DFT results

rhombohedral LaAlO3 (space group R-3c) (-1.5% biaxial strain in the (0001) plane) was studied in SG4 (remark: without LO-TO splitting), where its highest Γ-point phonon frequency equals 788 cm-1.
Y₂H₂SeS₃ (space group Pm, #6) (-1.5% [010] uniaxial strain) was studied in r²SCAN+D3(BJ) (remark: without LO-TO splitting), where its highest Γ-point phonon frequency equals 2642 cm-1.
Within rSCAN, Sc₃As₂S (space group P3̄m1, #164) (+3.6% (0001) biaxial strain) is found to have a density of states within about 0.2 eV of the Fermi energy of 0.330 states/eV per atom.
KHBr₂ (space group R3̄m, #166) (-3.6% uniaxial deformation along [11̄00], cell otherwise fixed) was studied in TPSSh, where its computed band gap equals 5.6 eV.
ZrAuGa (space group F-43m) (+0.75% uniaxial strain along [001]) was studied in DD-PBE0, where its computed band gap equals 0.7 eV.
Within r²SCAN+SOC, ScHfAg₄ intermetallic (space group P4/mmm, #123) is found to have a cell volume per atom of 18 Å³ per atom.
Within rMS-RPBEl, Sc₃MoRu₂ intermetallic (space group P4/mmm, #123) is found to have a ΔHf of -0.2 eV atom⁻¹.
Within DFT-LDA, AgAlSeS (space group P3m1, #156) is found to have a cell volume per atom of 19 Å³ per atom.
Within r2SCAN meta-GGA, Ni₂LaPC (space group Cmcm, #63) is found to have a cell volume per atom of 14 Å³ per atom.
Pb2TiSe2S2 (space group Fmm2) (on the lattice of Cd2TiSe2S2) was studied in DFT (PBEsol), where its softest optical mode frequency at q = 0 (negative if unstable) equals -28.07 cm-1.
Within MS0, silver manganese indium telluride (AgMn₂InTe₄) (space group I4̄2m, #121) (+1.5% (001) biaxial strain, out-of-plane dimension fixed) is found to have a largest atomic spin magnetic moment of 4.372 Bohr magnetons, a strain-induced change in total energy of 5.504 meV per atom and a ⟨σ∥⟩ (tension positive) of 1.397 GPa.
CdI2-type ZrTe₂ (+3% [11̄00] uniaxial strain) was studied in rVV10, where its cell volume per atom equals 32 Å³ per atom.
Within HSE06+D3(BJ), H₂Hg₂O₃ (space group P3̄m1, #164) (in the H₂Cd₂O₃ lattice) is found to have a softest optical mode frequency at q = 0 (negative if unstable) of -232.4 cm-1.
Within AM05, palladium nickel germanide (PdNiGe) (space group P4/nmm, #129) is found to have a density of states within about 0.2 eV of the Fermi energy of 0.158 states/eV per atom.
Within PET-OMAD-S+D3(BJ) (machine-learned potential), rock salt BaO (space group Fm3̄m, #225) (+1% (110) biaxial strain) is found to have a cell volume per atom of 21 Å³ per atom.
Ta₄WRu₃ intermetallic (space group I4/mmm, #139) was studied in HSE06 hybrid DFT, where its density of states within about 0.2 eV of the Fermi energy equals 0.551 states/eV per atom.
Within DFT (PBEsol), V3Ta2NbC6 (space group P4mm) is found to have a cell volume per atom of 10 Å³ per atom.
Within DFT (PBEsol), KSbS₂ (space group C2/c, #15) is found to have a cell volume per atom of 29 Å³ per atom.
Within r2SCAN meta-GGA, MoCu₂Au₂ intermetallic (space group P3̄m1, #164) (in the MoPd₂Au₂ lattice) is found to have a softest optical mode frequency at q = 0 (negative if unstable) of 20.40 cm-1.
Within PET-MAD-S 1.6 (machine-learned potential), Ti₂VMo₂ intermetallic (space group R3̄m, #166) is found to have a cell volume per atom of 16 Å³ per atom.
Within LDA (VWN), copper nickel antimonide (CuNiSb) (space group P4/nmm, #129) is found to have a density of states within about 0.2 eV of the Fermi energy of 0.593 states/eV per atom.
Within r2SCAN meta-GGA, ScAl₃ intermetallic (space group R3̄m, #166) is found to have a density of states within about 0.4 eV of the Fermi energy of 0.329 states/eV per atom.
Within r2SCAN meta-GGA, cadmium mercury zinc sulfide (Cd₃Hg₂Zn₃S₈) (space group P3m1, #156) (-3% (0001) biaxial strain, out-of-plane dimension fixed) is found to have a strain-induced change in total energy of 19.00 meV per atom and a ⟨σ∥⟩ (tension positive) of -4.629 GPa.
Ga₂CuIr₂VTi₂ (space group P4̄m2, #115) was studied in DFT (PBEsol), where its transverse wave speed cT in a polycrystalline solid equals 2.642 km s⁻¹ and its Debye temperature ΘD from the average sound velocity equals 367.1 K.
Within MACE-MPA-0 (machine-learned potential), Ti₆InGa intermetallic (space group P6̄m2, #187) is found to have a ΔHf of -0.2 eV atom⁻¹.
AuZnGa intermetallic (space group P6̄2m, #189) was studied in DFT (PBEsol), where its bulk modulus equals 95 GPa.
Within DFT (PBEsol), Al₃As₂Sb (space group P3m1, #156) (pressure: 1 GPa) is found to have a cell volume per atom of 25 Å³ per atom.
Within DFT-LDA, indium gallium phosphide (In₃GaP₄) (space group P4̄m2, #115) is found to have a softest optical mode frequency at q = 0 (negative if unstable) of 57.95 cm-1.
Within r²SCAN+rVV10, strontium silver magnesium phosphide (Sr₃Ag₂Mg₂P₄) (space group P3̄m1, #164) (+2% (101̄0) biaxial strain) is found to have a computed band gap of 0.4 eV.
VTa₄CN₄ (space group P3m1, #156) was studied in rSCAN, where its density of states within about 0.2 eV of the Fermi energy equals 0.321 states/eV per atom.
strontium thorium copper sulfide (Sr₂ThCu₂S₅) (space group C2/m, #12) was studied in MACE-MPA-0 (machine-learned potential), where its Voigt–Reuss–Hill shear modulus equals 22.71 GPa, its Hill Young's modulus EH equals 58.11 GPa, its Poisson's ratio (Voigt–Reuss–Hill average) equals 0.279, its vL (polycrystal) equals 3.832 km s⁻¹, its transverse wave speed cT in a polycrystalline solid equals 2.120 km s⁻¹ and its Debye temperature ΘD from the average sound velocity equals 247.9 K.
Within OFR2, Zn₂HgSeTe₂ (space group Imm2, #44) (remark: doubtful: it includes the strain energy of another functional's geometry) is found to have a ΔHf of -0.4 eV atom⁻¹.